Within PBEsol, Pt6ZnSb in P4/mmm is found to have a density of states within about 0.4 eV of the Fermi level of 0.489 states/eV per atom. Sm2CN2O2 in P-3m1 was studied in PBEsol, where its formation energy equals -1.92 eV/atom. A neutral carbon-on-silicon antisite (CSi) (site 2 of 2) in TiMoSi2C4 in P3m1 (relative to the pure elements, supercell of 32 atoms) was studied in PET-OMat-S (machine-learned potential), where its formation energy equals 3.85 eV. Within MVS, a neutral zirconium-on-indium antisite (ZrIn) in ZrTiPdIn in P4mm (periodic cell with 32 atoms) is found to have a density of states within about 0.4 eV of the Fermi level of 1.027 states/eV per atom. The (110) face of W5Mo4 in I4/mmm (slab thickness = 13.3 Å) was studied in EAM (force field), where its surface energy equals 2.24 J/m2. Co substituting for Ni (site 1 of 4) in IrPt4Ni7 in P-3m1 (3.57% Co) was studied in PBEsol+DMFT, where its largest lasting moment of a d shell in the paramagnet equals 1.639 μB and its largest instantaneous moment of a d shell equals 1.935 μB. Within MACE-MPA-0 (machine-learned potential), ScMo5 in C2/m is found to have a volume of 16.4 Å³/atom. A neutral palladium-on-germanium antisite (PdGe) (next to 2 Ge, 1 Mo and 5 Pd) in MoPd2Ge3 in Pmc21 (relative to the pure elements, supercell of 24 atoms) was studied in r2SCAN+SOC (remark: doubtful: it includes the strain energy of another functional's geometry), where its formation energy equals 1.45 eV. Within SOGGA, the (11-20) face of ScAu2AgGa2 in P-3m1 (slab thickness = 4.4 Å) is found to have a density of states within about 0.2 eV of the Fermi level of 0.627 states/eV per atom. Within r²SCAN, the neutral ruthenium vacancy (VRu) in Sc3RuAg2 in P4/mmm (periodic cell with 24 atoms) is found to have a mean outward shift of the defect site's first shell of neighbours of 0.021 Å and a largest shift of a host atom of 0.049 Å. Within LDA, a two-dimensional structure of ordered GaTe0.5S0.5 in P63mc (1-layer-thick film) is found to have a cleavage energy of 0.16 J/m2. Within PBEsol, selenium incorporated on the sulfur sublattice (SeS) in thiospinel Lu2FeS4 (on 1 of 16 sublattice sites) is found to have a substitution energy of 0.49 eV.